ωB97X-D3(BJ) predicts that the product complex of the gas-phase reaction Hf(CH3O)(MeCp)2(CH3) + SiH3OH → Hf(OSiH3)(MeCp)2(CH3) + CH3OH (singlet; second reactant: a molecular model of a lone silanol, in its smallest model; surface modeled: silica) has a H-O distance (bond that the reaction forms) of 0.97 Å and a H-O Mayer bond order (bond that the reaction forms) of 0.90.

ωB97X-D3(BJ) predicts that the transition state of the gas-phase silylation Ru(acac)2(CO)2 + SiH4 → Ru(SiH3)(acac)(CO)2 + Hacac (singlet path; Hacac: acetylacetone (enol), acac: acetylacetonate) has a H-O distance (forming bond) of 1.44 Å and a H-O Mayer bond order (forming bond) of 0.27.

ωB97X-D3(BJ) gives the transition state of the gas-phase reaction RuO4 + SiF(OH)(OSiH3)2 → RuO3(OSiF(OSiH3)2)(OH) (singlet path; second reactant: a molecular model of a silanol beside a fluoride; surface modeled: silica) a H-O distance (breaking bond) of 1.34 Å, a H-O Mayer bond order (breaking bond) of 0.29, a Ru-O distance (forming bond) of 2.23 Å, a Ru-O Mayer bond order (forming bond) of 0.48, a H-O distance (forming bond) of 1.11 Å and a H-O Mayer bond order (forming bond) of 0.64.

ωB97X-D3(BJ) gives the gas-phase reaction Ru(chd)(CO)2 + C6H5OH → RuH(OC6H5)(chd)(CO)2 (second reactant: a molecular model of a phenolic hydroxyl; surface modeled: an oxidised carbon mask, or a resist; chd: 1,3-cyclohexadiene) a H-O distance (broken bond, in the product) of 2.96 Å, a H-O Mayer bond order (broken bond, in the product) of 0.00, a Ru-H distance (new bond in the product) of 1.55 Å, a Ru-H Mayer bond order (new bond in the product) of 0.92, a Ru-O distance (new bond in the product) of 1.98 Å and a Ru-O Mayer bond order (new bond in the product) of 0.55.

ωB97X-D3(BJ) gives the transition state of the gas-phase reaction MoO2Br2 + HOSiH2OSiH2OH → MoO(OSiH2OSiH2OH)(OH)Br2 (singlet path; path: proton relay through the neighboring OH; second reactant: a molecular model of a pair of neighbouring silanols; surface modeled: silica) a H-O distance (shorter breaking bond) of 1.11 Å, a H-O Mayer bond order (shorter breaking bond) of 0.64, a H-O distance (longer breaking bond) of 1.67 Å, a H-O Mayer bond order (longer breaking bond) of 0.11, a Mo-O distance (forming bond) of 2.01 Å and a Mo-O Mayer bond order (forming bond) of 0.61.

ωB97X-D3(BJ) predicts that the reactant complex of the gas-phase reaction Al(CH3CH(CH3)O)(CH3)2 + SiF(OH)(OSiH3)2 → Al(OSiF(OSiH3)2)(CH3)2 + CH3CH(CH3)OH (singlet; second reactant: a molecular model of a silanol beside a fluoride; surface modeled: silica) has a H-O distance (bond that the reaction forms) of 1.62 Å and a H-O Mayer bond order (bond that the reaction forms) of 0.14.

ωB97X-D3(BJ) gives the gas-phase Si(OCH3)3(CH2CH2CH3)···SiH3NHSiH3 reactant complex leading to Si(OCH3)2(N(SiH3)2)(CH2CH2CH3) + CH3OH (singlet; second reactant: a molecular model of an imide bridge; surface modeled: silicon nitride) a H-O distance (bond that the reaction forms) of 2.05 Å and a H-O Mayer bond order (bond that the reaction forms) of 0.00.

ωB97X-D3(BJ) gives the transition state of the gas-phase silylation Co(acac)2 + SiH4 → Co(SiH3)(acac) + Hacac (quartet path; Hacac: acetylacetone (enol), acac: acetylacetonate) a H-O distance (forming bond) of 1.21 Å and a H-O Mayer bond order (forming bond) of 0.40.

ωB97X-D3(BJ) predicts that the transition state of the gas-phase reaction Mo(CO)5 + B(OH)(OSiH3)2 → MoH(OB(OSiH3)2)(CO)5 (singlet path; second reactant: a molecular model of boron's hydroxyl; surface modeled: silica) has a H-O distance (breaking bond) of 1.47 Å, a H-O Mayer bond order (breaking bond) of 0.19, a Mo-H distance (forming bond) of 1.72 Å, a Mo-H Mayer bond order (forming bond) of 0.50, a Mo-O distance (forming bond) of 2.22 Å and a Mo-O Mayer bond order (forming bond) of 0.36.

ωB97X-D3(BJ) gives the transition state of the gas-phase reaction Hf(CH3O)(MeCp)2(CH3) + Si(OH)(NH2)3 → Hf(OSi(NH2)3)(MeCp)2(CH3) + CH3OH (singlet path; second reactant: a molecular model of a silanol on nitride; surface modeled: silicon nitride) a H-O distance (forming bond) of 1.21 Å and a H-O Mayer bond order (forming bond) of 0.41.

ωB97X-D3(BJ) gives the addition reaction MoOF4 + CH3OH → Mo(CH3O)(OH)F4 in the gas phase a H-O distance (broken bond, in the product) of 4.14 Å, a H-O Mayer bond order (broken bond, in the product) of 0.00, a Mo-O distance (new bond in the product) of 1.80 Å, a Mo-O Mayer bond order (new bond in the product) of 1.16, a H-O distance (new bond in the product) of 0.97 Å and a H-O Mayer bond order (new bond in the product) of 0.94.

ωB97X-D3(BJ) predicts that the product complex of the gas-phase silylation Cu(dmap)2 + SiH4 → Cu(SiH3)(dmap) + Hdmap (doublet; Hdmap: 1-dimethylamino-2-propanol, dmap: 1-dimethylamino-2-propoxide) has a H-O distance (bond that the reaction forms) of 0.97 Å and a H-O Mayer bond order (bond that the reaction forms) of 0.94.

ωB97X-D3(BJ) gives the gas-phase reaction CH3C(O)OH + cyclo[OSiH2OSiH2OSiH2OSiH2] → CH3C(O)OSiH2OSiH2OSiH2OSiH2OH (second reactant: a molecular model of a siloxane ring of four Si; surface modeled: silica) a H-O distance (reacting bond in the first reactant) of 0.97 Å, a H-O Mayer bond order (reacting bond in the first reactant) of 0.95, a Si-O distance (reacting bond in the second reactant) of 1.63 Å, a Si-O Mayer bond order (reacting bond in the second reactant) of 1.12 and a Hirshfeld charge on the Si at the reaction site in the second reactant of 0.5 e.

ωB97X-D3(BJ) gives the reactant complex of the gas-phase reaction CoCp(CO) + Si(OH)(NH2)3 → CoH(OSi(NH2)3)Cp(CO) (triplet; second reactant: a molecular model of a silanol on nitride; surface modeled: silicon nitride) a H-O distance (bond that the reaction breaks) of 0.97 Å, a H-O Mayer bond order (bond that the reaction breaks) of 0.90, a Co-H distance (bond that the reaction forms) of 2.61 Å, a Co-H Mayer bond order (bond that the reaction forms) of 0.02, a Co-O distance (bond that the reaction forms) of 3.25 Å and a Co-O Mayer bond order (bond that the reaction forms) of 0.00.

ωB97X-D3(BJ) gives the gas-phase reaction Mo(CO)5 + SiF(OH)(OSiH3)2 → MoH(OSiF(OSiH3)2)(CO)5 (second reactant: a molecular model of a silanol beside a fluoride; surface modeled: silica) (remark: the product's new H bridges the metal and a ligand's carbon) a H-O distance (broken bond, in the product) of 2.59 Å, a H-O Mayer bond order (broken bond, in the product) of 0.02, a Mo-H distance (new bond in the product) of 1.79 Å, a Mo-H Mayer bond order (new bond in the product) of 0.53, a Mo-O distance (new bond in the product) of 2.08 Å and a Mo-O Mayer bond order (new bond in the product) of 0.57.

ωB97X-D3(BJ) gives the transition state of the gas-phase protolysis Ir(acac)(cod) + N2H4 → Ir(NH2NH)(cod) + Hacac (singlet path; Hacac: acetylacetone (enol), acac: acetylacetonate, cod: 1,5-cyclooctadiene) a H-O distance (forming bond) of 1.00 Å and a H-O Mayer bond order (forming bond) of 0.76.

ωB97X-D3(BJ) predicts that the gas-phase reaction MoOF4 + Si(OOH)(OSiH3)3 → Mo(OOSi(OSiH3)3)(OH)F4 (second reactant: a molecular model of a hydroperoxide; surface modeled: silica) has a H-O distance (broken bond, in the product) of 2.22 Å, a H-O Mayer bond order (broken bond, in the product) of 0.00, a Mo-O distance (new bond in the product) of 1.94 Å, a Mo-O Mayer bond order (new bond in the product) of 0.90, a H-O distance (new bond in the product) of 0.99 Å and a H-O Mayer bond order (new bond in the product) of 0.87.

ωB97X-D3(BJ) predicts that the product complex of the gas-phase reaction Hf(CH3O)(MeCp)2(CH3) + HOSiH2OSiH2OH → Hf(OSiH2OSiH2OH)(MeCp)2(CH3) + CH3OH (singlet; second reactant: a molecular model of a pair of neighbouring silanols; surface modeled: silica) has a H-O distance (bond that the reaction forms) of 0.98 Å and a H-O Mayer bond order (bond that the reaction forms) of 0.85.

ωB97X-D3(BJ) predicts that the transition state of the gas-phase silylation Cu(hfac)(vtms) + SiH4 → Cu(SiH3)(vtms) + Hhfac (singlet path; Hhfac: hexafluoroacetylacetone (enol), hfac: hexafluoroacetylacetonate, vtms: vinyltrimethylsilane, SiC5H12) has a H-O distance (forming bond) of 1.21 Å and a H-O Mayer bond order (forming bond) of 0.43.

ωB97X-D3(BJ) predicts that the transition state of the gas-phase reaction Ru(tmm)(CO)2 + Si(OOH)(OSiH3)3 → RuH(OOSi(OSiH3)3)(tmm)(CO)2 (singlet path; second reactant: a molecular model of a hydroperoxide; surface modeled: silica; tmm: trimethylenemethane) has a H-O distance (breaking bond) of 1.55 Å, a H-O Mayer bond order (breaking bond) of 0.21, a Ru-H distance (forming bond) of 1.61 Å, a Ru-H Mayer bond order (forming bond) of 0.55, a Ru-O distance (forming bond) of 2.13 Å and a Ru-O Mayer bond order (forming bond) of 0.43.

ωB97X-D3(BJ) gives the reactant complex of the gas-phase reaction Al(CH3CH(CH3)O)(CH3)2 + Si(NH2)4 → Al(NHSi(NH2)3)(CH3)2 + CH3CH(CH3)OH (singlet; second reactant: a molecular model of an amino group; surface modeled: silicon nitride) a H-O distance (bond that the reaction forms) of 2.00 Å and a H-O Mayer bond order (bond that the reaction forms) of 0.06.

ωB97X-D3(BJ) gives the gas-phase reaction CH3C(O)OH + cyclo[CH2SiH2CH2SiH2] → CH3SiH2CH2SiH2OC(CH3)O (second reactant: a molecular model of a carbosilane ring of two Si; surface modeled: a low-k organosilicate) a H-O distance (broken bond, in the product) of 4.74 Å, a H-O Mayer bond order (broken bond, in the product) of 0.00, a H-C distance (new bond in the product) of 1.10 Å, a H-C Mayer bond order (new bond in the product) of 0.93, a Si-O distance (new bond in the product) of 1.70 Å and a Si-O Mayer bond order (new bond in the product) of 1.03.

ωB97X-D3(BJ) gives the addition reaction MoOCl4 + CH3OH → Mo(CH3O)(OH)Cl4 in the gas phase a H-O distance (broken bond, in the product) of 4.13 Å, a H-O Mayer bond order (broken bond, in the product) of 0.00, a Mo-O distance (new bond in the product) of 1.79 Å, a Mo-O Mayer bond order (new bond in the product) of 1.21, a H-O distance (new bond in the product) of 0.97 Å and a H-O Mayer bond order (new bond in the product) of 0.93.

ωB97X-D3(BJ) gives the reactant complex of the gas-phase reaction Mo(MeCp)(CO)(NO) + B(OH)(OSiH3)2 → MoH(OB(OSiH3)2)(MeCp)(CO)(NO) (singlet; second reactant: a molecular model of boron's hydroxyl; surface modeled: silica) a H-O distance (bond that the reaction breaks) of 0.96 Å, a H-O Mayer bond order (bond that the reaction breaks) of 0.90, a Mo-H distance (bond that the reaction forms) of 5.06 Å, a Mo-H Mayer bond order (bond that the reaction forms) of 0.00, a Mo-O distance (bond that the reaction forms) of 4.20 Å and a Mo-O Mayer bond order (bond that the reaction forms) of 0.00.

ωB97X-D3(BJ) predicts that the product complex of the gas-phase reaction Hf(CH3O)(MeCp)2(CH3) + Si(NH2)4 → Hf(NHSi(NH2)3)(MeCp)2(CH3) + CH3OH (singlet; second reactant: a molecular model of an amino group; surface modeled: silicon nitride) has a H-O distance (bond that the reaction forms) of 0.98 Å and a H-O Mayer bond order (bond that the reaction forms) of 0.87.

ωB97X-D3(BJ) predicts that the transition state of the gas-phase reaction Mo(CO)5 + SiH3OH → MoH(OSiH3)(CO)5 (singlet path; second reactant: a molecular model of a lone silanol, in its smallest model; surface modeled: silica) has a H-O distance (breaking bond) of 1.55 Å, a H-O Mayer bond order (breaking bond) of 0.19, a Mo-H distance (forming bond) of 1.71 Å, a Mo-H Mayer bond order (forming bond) of 0.50, a Mo-O distance (forming bond) of 2.19 Å and a Mo-O Mayer bond order (forming bond) of 0.47.

ωB97X-D3(BJ) gives the transition state of the gas-phase reaction Mo(CO)5 + C6H5OH → MoH(OC6H5)(CO)5 (singlet path; second reactant: a molecular model of a phenolic hydroxyl; surface modeled: an oxidised carbon mask, or a resist) a H-O distance (breaking bond) of 1.58 Å, a H-O Mayer bond order (breaking bond) of 0.19, a Mo-H distance (forming bond) of 1.71 Å, a Mo-H Mayer bond order (forming bond) of 0.50, a Mo-O distance (forming bond) of 2.19 Å and a Mo-O Mayer bond order (forming bond) of 0.49.

ωB97X-D3(BJ) predicts that the transition state of the gas-phase reaction MoOF4 + SiF(OH)(OSiH3)2 → Mo(OSiF(OSiH3)2)(OH)F4 (singlet path; second reactant: a molecular model of a silanol beside a fluoride; surface modeled: silica) has a H-O distance (breaking bond) of 1.31 Å, a H-O Mayer bond order (breaking bond) of 0.31, a Mo-O distance (forming bond) of 2.05 Å, a Mo-O Mayer bond order (forming bond) of 0.65, a H-O distance (forming bond) of 1.15 Å and a H-O Mayer bond order (forming bond) of 0.56.

ωB97X-D3(BJ) predicts that the pre-reaction complex of the gas-phase reaction Si(CH3)3(OCH3) + Si(OH)2(OSiH3)2 → Si(CH3)3(OSi(OH)(OSiH3)2) + CH3OH (singlet; second reactant: a molecular model of a geminal silanol; surface modeled: silica) has a H-O distance (bond that the reaction forms) of 1.78 Å and a H-O Mayer bond order (bond that the reaction forms) of 0.06.

ωB97X-D3(BJ) predicts that the gas-phase addition WOF4 + CH3OH → W(CH3O)(OH)F4 has a H-O distance (broken bond, in the product) of 3.46 Å, a H-O Mayer bond order (broken bond, in the product) of 0.00, a W-O distance (new bond in the product) of 1.81 Å, a W-O Mayer bond order (new bond in the product) of 1.31, a H-O distance (new bond in the product) of 0.97 Å and a H-O Mayer bond order (new bond in the product) of 0.93.

ωB97X-D3(BJ) predicts that the reactant complex of the gas-phase protolysis Ir(acac)(CO)2 + HCOOH → Ir(HCOO)(CO)2 + Hacac (singlet; Hacac: acetylacetone (enol), acac: acetylacetonate) has a H-O distance (bond that the reaction forms) of 1.75 Å and a H-O Mayer bond order (bond that the reaction forms) of 0.05.

ωB97X-D3(BJ) gives the transition structure for the gas-phase addition of CH3CH2OH to the CH2SiH2CH2SiH2 ring to form CH3CH2OSiH2CH2SiH2CH3 (singlet path; second reactant: a molecular model of a carbosilane ring of two Si; surface modeled: a low-k organosilicate) a H-O distance (breaking bond) of 1.06 Å, a H-O Mayer bond order (breaking bond) of 0.66, a Si-C distance (breaking bond) of 2.27 Å, a Si-C Mayer bond order (breaking bond) of 0.62, a H-C distance (forming bond) of 1.65 Å and a H-C Mayer bond order (forming bond) of 0.27.